Computed values

2H-silver cobalt oxide (space group #194), +1.5% biaxial strain parallel to (0001); DFT (PBEsol) (remark: without LO-TO splitting); top optical phonon 643 cm-1
Al3As2Sb (space group #44); DFT (PBE) (remark: doubtful); hole mass (harmonic mean over directions) 0.205 m_e
IrCo (space group Pm); PET-OMat-S (machine-learned potential) (remark: without LO-TO splitting); top optical phonon 256 cm-1
MnCu4Ni3O8 (space group R-3m); PBE+U; net moment 0.44 μB/atom
FeGeO3 (space group C2/c), +1.5% biaxial strain in the (001) plane; PET-OMat-S (machine-learned potential) (remark: doubtful: it relaxed to a cell whose proportions differ from the given one's by over 8%); energy relative to the unstrained cell 2.190 meV/atom; mean in-plane stress, positive in tension 1.848 GPa
ZrTi3Si8 (space group C222); DFT (PBEsol); lattice constant a 4.841 Å; lattice constant b 8.626 Å; lattice constant c 8.308 Å; density 4.399 g/cm³; mean distance to the nearest neighbour 2.557 Å
AlInO3 (space group #8), constrained to the GaAlO3 lattice; DFT-LDA; calculated band gap 2.00 eV
CrMo3N4 (space group #187), +0.8% biaxial strain parallel to (0001); DFT (PBEsol); density of states within about 0.2 eV of the Fermi level 0.524 states/eV per atom; energy relative to the unstrained cell 2.819 meV/atom; mean in-plane stress, positive in tension 5.691 GPa